With optB86b-vdW, we obtain for a 5-layer stack of WS2 in AbA BaB CbC BaB AbA stacking (sites lettered from the bottom, anions in capitals) (remark: not checked against measurements) a lattice constant (fixed at the lone layer's) of 3.168 Å, an interlayer binding energy (per interface) of 25.26 meV/Å², an electrostatic potential step (vacuum above minus below) of 0.0 mV and an out-of-plane 2D polarization (positive upward) of 0.000 pC/m.
Calculations on the band of the bend of SiH bonded to two C and Si (the lower in wavenumber of 2 such; one mode per cell) at the reacting site after the step CH3(g) + H* → CH4(g) (at a surface Si atom) on H-covered 3C-SiC(001)-2×1 (computational cell 1.5 nm² in area) with GGA-PBEsol (remark: the product may have lower forms; less sure, as it couples to atoms that were held) yield a harmonic wavenumber of 599 cm-1.
Calculations on the reaction CHO2* → H* + CO2 at a full inhibitor layer of HCOOH (bound by HCOOH → CHO2* + ½ H2; 6.7 per nm²) on bare Cu(111) (1.48 nm² cell) with transition-state theory on rev-vdW-DF2//r2SCAN+rVV10 (remark: r2SCAN+rVV10 missed its lab check on layers' densities and losses; other bonds change too) yield a Arrhenius activation energy of desorption of the gaseous product (250 °C) of 0.27 eV and a log10 of the rate constant of desorption of the gaseous product in s⁻¹ (250 °C) of 12.3.
With r²SCAN, we obtain for an O atom (neighbours Ga at 1.81 Å (which has 4 O), Zn at 1.97 Å (4 O), In at 2.08 Å (6 O)) in amorphous InGaZnO₄ (pristine structure from quench run 6) (remark: not checked against measurements; a learned potential made the glass) an initial-state O 1s binding-energy shift (relative to its element's mean in the defect-free film) of -0.20 eV.